At the mBEEF level, NbMoAs₄ [P2/m] (1/1 SL) shows a DOS within ~0.4 eV of E_F of 0.344 states/eV per atom.